compound	symmetry	case	theory	remark	result
reaction Al(EtCp)I2* → Al(EtCp)I* + I* on Al-terminated Ni2Al3(10-11)	-	-	rev-vdW-DF2	this method missed its lab check; an adsorbate's ring lies on the surface, and has nearly left its metal	ETS − EIS, with the adsorbed reactant as initial state 0.03 eV
theta-Al₂O₃	-	substitutional nitrogen on the oxygen site, oxygen site having 3 aluminum neighbours, mean distance 1.79 Å, excess of spin-up over spin-down worth 0 μB at charge +1 and 1 μB at charge 0	DD-r²SCAN	a lower electronic state was found; such values missed their lab check	E(q = +1, Req of q = 0) − E(q = +1, Req of q = +1) 2.29 eV; S (q = +1, from the q = 0 geometry) 26; effective phonon energy at charge +1, +1/0 configuration coordinate 84 meV; E(q = 0, Req of q = +1) − E(q = 0, Req of q = 0) 4.98 eV; S (q = 0, from the q = +1 geometry) 100; effective phonon energy at charge 0, +1/0 configuration coordinate 46 meV
Fe	#229	under (110)[001] shear, all other stress components relaxed	PBEsol	past the first instability in PBEsol	relative volume change at 24.5% shear strain 4.3 %; relative volume change at 28% shear strain 5.1 %; relative volume change at 31.5% shear strain 6.0 %; relative volume change at 35% shear strain 6.8 %
amorphous In-Ga-Zn oxide (In:Ga:Zn = 1:1:4)	-	17 non-hydroxyl O atoms (those within 4 Å of the defect) at an O vacancy holding two H (charge +2; as one H on metal and a hydroxyl; the missing O was bonded to 2 In and 2 Zn; nearest metals In at 1.9 Å, Zn at 2.1 Å, Zn at 2.2 Å, Ga at 3.1 Å and In at 3.2 Å)	r2SCAN	not checked against measurements; a learned potential made the glass; without the cell's charged background, about 0.2 eV higher per unit of positive charge	average initial-state O 1s core-level binding energy shift relative to the same atoms in the defect-free structure 0.18 eV
F ingress at the Si-terminated (011) face of IrSi	-	b<a<c axes, the most weakly bound of 4 adsorbed F atoms per cell (5.1 atoms/nm²), the others staying on the surface, from the minimum-energy site at the surface to the minimum-energy site in the 0–2.15 Å depth range	rev-vdW-DF2	not checked against measurements; a lower route may have been missed	overall activation energy (no ZPE) 5.44 eV; ZPE correction to the activation energy -0.02 eV; kinetic prefactor (300 °C) 1.3e+12 s⁻¹
non-crystalline In–Ga–Zn oxide with [In]:[Ga]:[Zn] = 4:1:1	-	O atom (bonded to 3 In; 3.90 Å from the defect) at an O vacancy holding one H (charge -1; as H on metal; the missing O was bonded to 4 In; nearest metals In at 1.8 Å, In at 2.1 Å, In at 2.5 Å, In at 2.5 Å and Ga at 3.4 Å)	r2SCAN	not checked against measurements; a learned potential made the glass; it may ionize in a larger cell; metals trap two of the electrons, and in HSE06 such forms are almost never as stable as charge +1; without the cell's charged background, about 0.2 eV higher per unit of positive charge; with the core hole its sign may differ	initial-state O 1s binding energy relative to the average for oxygen in the defect-free film -0.27 eV; ΔEB(O 1s, initial state) with respect to the same site in the defect-free cell 0.02 eV
4H-SiC	-	complex formed by substitutional beryllium on the silicon site and oxygen at an interstitial site, 4H polytype, charge 0, Cs symmetry, local vibrational mode: the 2nd highest of 2	PBEsol at r²SCAN's lattice	may lie within the host's longitudinal optical band	ω_harm (96-site cell, 1 k-point) 995 cm-1
hydroxylated anatase TiO2(001), with 4.7 terminal OH per nm²	-	C atom (bonded to H, C and N; 2.3 Å above the adsorbate-free surface's top heavy atom) of intact adsorbed imidazole, coverage 0.78 per nm²	r²SCAN on r²SCAN+rVV10 geometries	the real surface's full reconstruction is left out	ground-state Bader charge of C 0.41 e; QTAIM charge of C in the presence of the core hole, including the hole's charge -0.75 e; Bader electrons gained by the adsorbate upon core-hole creation (overestimates the charge transfer) 0.12
inverse spinel Zn₂SnO₄	#91	substitutional zirconium on the zinc site, site 4a, first coordination shell 6 × O, average site–O distance 2.13 Å	DD-RSH-CAM	a further charge may be stable	most positive stable charge state 2 e; q_min (lowest stable charge state) 0.00 e
(0001) face of α-quartz SiO₂, 9.7 geminal silanols per nm², modified by replacing OH with Cl (9.7 per nm²)	-	recoil ejection of SiCl3 from the surface, single trajectory, recoil energy 15.58 eV, whole SiCl₃ group kicked along the outward surface normal, 1 Si–O bond to the surface, group's Si atom 1.94 Å below the topmost atom, 1.44 nm² cell, 0 K	r²SCAN molecular dynamics	-	SiCl₃ restoring force (t = 12.5 fs) 4.66 eV/Å; SiCl₃ restoring force (t = 24.04 fs) 5.88 eV/Å; SiCl₃ restoring force (t = 36.37 fs) 6.35 eV/Å; SiCl₃ restoring force (t = 52.99 fs) 5.65 eV/Å; SiCl₃ restoring force (t = 72.79 fs) 5.35 eV/Å; SiCl₃ restoring force (t = 111.79 fs) 4.11 eV/Å
a 3-atom In cluster on θ-TaN(0001), with a full layer of NH in the places of the next N	-	unreacted with the surface	r²SCAN+rVV10	this method missed its lab check; the program warned about an electronic state; the slab's magnetism may be an artefact; an idealized termination	flat-lying to heaped or upright conversion energy 0.22 eV
the gas-phase ligand exchange SiHCl3 + SiF4 → SiCl3F + SiHF3	-	-	r²SCAN-D4//ωB97X-D3(BJ)	not checked against measurements	enthalpy barrier at 298 K with respect to the free reactants on the singlet potential energy surface 177.3 kJ/mol
polar orthorhombic HfO₂	#29	complex formed by substitutional lanthanum on the hafnium site and hydrogen at an interstitial site, charge -2, C1 symmetry, local vibrational mode: the 2nd highest of 3	r2SCAN	-	deuterium isotopic shift Δν in the harmonic approximation (D substituted for the defect H) -315.8 cm-1; H/D wavenumber ratio in the harmonic approximation on deuteration of the defect 1.363; change in harmonic vibrational frequency on ¹⁸O labelling of one ¹⁶O lying 2.27 Å from the H of the defect -1.9 cm-1
non-crystalline In–Ga–Zn oxide with [In]:[Ga]:[Zn] = 2:3:1	-	O atom (bonded to 2 Ga and 2 Zn at 1.90 to 2.18 Å), melt-quench model no. 4, without defects	LAK on r²SCAN geometries	such values missed their lab check; a learned potential made the glass	¹⁷O C_Q 3.35 MHz
Ga-Zn-O in the amorphous phase (Ga:Zn at. ratio 1:5)	-	O atom (bonded to 4 Zn at 1.96 to 2.05 Å) (the lower in coupling of 2 such), melt-quench model no. 6, without defects	r²SCAN with semicore states	such values missed their lab check; a learned potential made the glass; the sign means little, as η is near 1	¹⁷O C_Q -2.07 MHz
Ga1 N1	-	complex formed by substitutional calcium on the gallium site and substitutional fluorine on the nitrogen site, charge 0, spin 1/2, about C1 symmetry, nucleus: N with 4 Ga at 1.95 to 1.96 Å, 1.96 Å from the atom with the most spin	r²SCAN on HSE06 geometries	this charge is never the stable one	¹⁴N quadrupole coupling constant e²qQ/h 0.09 MHz; N↑ − N↓ in the atom's Voronoi cell 0.048 electrons